DFT results

1. Hf3ZrO8 (Pmm2), -1.2% biaxial strain in the (100) plane: DFT (PBE) electron effective mass m* 0.88 m₀
2. Zn₂STe (P4̄m2, No. 115), -2.25% biaxial strain in the (110) plane, other dimensions held: GLLB-SC electron effective mass m* 0.16 m₀
3. Rb₂PtS₂ (Immm, No. 71), -2.4% uniaxial strain along [100]: r2SCAN meta-GGA electron effective mass m* 0.71 m₀
4. Pb2HfZrO6 (P4/mmm), on the lattice of Pb2HfTiO6: DFT (PBEsol) electron effective mass m* 0.25 m₀